DFT results

[r2SCAN+rVV10//rev-vdW-DF2] reaction Si2Cl6* → 2 SiCl3* on Si-terminated tetragonal MoSi2(112) precovered with 3.2 PF3 per nm², supercell area of 1.24 nm² (remark: the same calculation in rev-vdW-DF2 missed its lab check on clean surfaces' barriers; an adsorbed state may be short-lived; a lower path may have been missed; only an estimate, as no saddle converged): forward barrier Ea,fwd, referenced to the adsorbed reactant = 0.55 eV
[rev-vdW-DF2] H loss from adsorbed CH3CH2OH to give CH3CHOH* and H* on Ru(0001) after preadsorption of 1.9 C5H5 per nm², supercell area of 1.59 nm² (remark: this method missed its lab check on clean surfaces' barriers): forward barrier Ea,fwd, referenced to the adsorbed reactant = 0.71 eV, reverse activation barrier from the separately adsorbed products = 0.83 eV
[optB88-vdW//rev-vdW-DF2] the reaction Ti(CH3)Cl3* → Ti(CH2)Cl3* + H* on Si-terminated C54-TiSi2(111) precovered with 3.7 N(CH3)2 per nm², 1.36 nm² cell (remark: the same calculation in rev-vdW-DF2 missed its lab check on clean surfaces' barriers; the barrier may be far too high, as the path may not begin at the reactant's lowest pose): forward barrier Ea,fwd, referenced to the adsorbed reactant = 1.42 eV, TS energy vs. gas-phase reactant = 0.68 eV
[rev-vdW-DF2] SiH4* → SiH3* + H* on Mo(110) precovered with 6.2 I/nm², supercell area of 1.12 nm² (remark: this method missed its lab check on clean surfaces' barriers; the layer rearranges into a higher form than its reference, and a lower one may exist; it may split as it lands; the saddle is mainly another motion than the bond's breaking): forward barrier Ea,fwd, referenced to the adsorbed reactant = 0.25 eV
[r2SCAN+rVV10//rev-vdW-DF2] reaction Rh(acac)(cod)* → Rh(cyclo[CCH2CH2CHCHCH2CH2CH])(acac)* + H* on Rh(211) precovered with 1.1 acac per nm², 1.78 nm² cell, acac: acetylacetonate, cod: 1,5-cyclooctadiene (remark: the same calculation in rev-vdW-DF2 missed its lab check on clean surfaces' barriers; the slab's lower magnetic state isn't used): forward barrier Ea,fwd, referenced to the adsorbed reactant = 0.31 eV, TS energy vs. gas-phase reactant = -3.89 eV
[optB88-vdW//rev-vdW-DF2] the reaction OC(O)CFO* → CFC(O)O* + O* on Ir(100) (remark: the same calculation in rev-vdW-DF2 missed its lab check): forward barrier Ea,fwd, referenced to the adsorbed reactant = 0.83 eV
[optB88-vdW//rev-vdW-DF2] reaction Al(CH3)2(Cp)* → Al(CH3)(Cp)* + CH3* on Al-terminated D023-ZrAl3(110) (remark: the same calculation in rev-vdW-DF2 missed its lab check; the saddle has no imaginary mode on a rigid slab): forward barrier Ea,fwd, referenced to the adsorbed reactant = 0.00 eV, TS energy vs. gas-phase reactant = -1.38 eV
[RPBE//rev-vdW-DF2] SiF2N(CH3)2* → SiFN(CH3)2* + F* on Si-terminated HfSi(210) (b < c < a): forward barrier Ea,fwd, referenced to the adsorbed reactant = 0.26 eV
[optB88-vdW//rev-vdW-DF2] reaction Ti(N(CH3)2)(NH3)(Cp)* → Ti(N(CH3)2)(Cp)* + NH3* on N/Ti-terminated TiN(100) (remark: the same calculation in rev-vdW-DF2 missed its lab check): forward barrier Ea,fwd, referenced to the adsorbed reactant = 0.04 eV
[rev-vdW-DF2] CH3CH2CH2* → CH3CH2CH* + H* on η2-CuAl(001) (Al/Cu-terminated, axis convention b < c < a) (remark: this method missed its lab check; the barrier may be too low, as DFT didn't follow the whole path): forward barrier Ea,fwd, referenced to the adsorbed reactant = 1.82 eV
[r2SCAN+rVV10//rev-vdW-DF2] SiH3CH3(ads) → CH3(ads) + SiH3(ads) on mixed-terminated (Co/Si) CoSi2(110) (remark: the same calculation in rev-vdW-DF2 missed its lab check; it probably has a faster way to split; only an estimate, as no saddle converged): forward barrier Ea,fwd, referenced to the adsorbed reactant = 0.58 eV, TS energy vs. gas-phase reactant = 0.23 eV
[rev-vdW-DF2] the reaction cyclo[CH2CH2CH2CH2CHCH]* → cyclo[CH2CH2CH2CHCHCH]* + H* on Pt(111) (remark: this method missed its lab check): forward barrier Ea,fwd, referenced to the adsorbed reactant = 0.55 eV, TS energy vs. gas-phase reactant = -0.95 eV
[RPBE//rev-vdW-DF2] reaction SiH3N(CH3)2* → N(CH3)2* + SiH3* on Si-terminated IrSi(011) (axes b < a < c) precovered with 19.1 Ir per nm², supercell area of 1.57 nm² (remark: it may split as it lands; only an estimate, as no saddle converged; a reactant or product has no intact minimum; further bonds break past the saddle): forward barrier Ea,fwd, referenced to the adsorbed reactant = 0.28 eV
[r2SCAN+rVV10//rev-vdW-DF2] the reaction N2* → 2 N* on Si/Ti-terminated Ti5Si3(0001) (remark: the same calculation in rev-vdW-DF2 missed its lab check; run without spin, with rev-vdW-DF2's change with spin added; the program warned about an electronic state): forward barrier Ea,fwd, referenced to the adsorbed reactant = 0.74 eV, TS energy vs. gas-phase reactant = -1.84 eV
[rev-vdW-DF2] the reaction C2H2* → CHC* + H* on Ru/Si-terminated CsCl-type RuSi(110) precovered with 14.4 Si per nm², 0.97 nm² cell (remark: this method missed its lab check on clean surfaces' barriers; the surface itself rearranges; an adsorbed state may be short-lived; the barrier may be too high, as the path starts above the reactants' lowest state; the barrier may be too low, as DFT didn't follow the whole path): forward barrier Ea,fwd, referenced to the adsorbed reactant = 1.84 eV
[rev-vdW-DF2] reaction CoCp2* → Co(cyclo[CCHCHCHCH])(Cp)* + H* on Co/Si-terminated CoSi(100) precovered with 5.1 CH3 per nm², supercell area of 1.56 nm² (remark: this method missed its lab check on clean surfaces' barriers): forward barrier Ea,fwd, referenced to the adsorbed reactant = 0.12 eV, ΔEa,app (covered − clean), with gas-phase reference states = 0.49 eV
[r2SCAN+rVV10//rev-vdW-DF2] the reaction RuCl2(CO)2* → RuCl2(CO)* + CO* on Al/Ru-terminated RuAl(110) (remark: the same calculation in rev-vdW-DF2 missed its lab check; an earlier saddle may be higher; the slab's lower magnetic state isn't used): forward barrier Ea,fwd, referenced to the adsorbed reactant = 0.42 eV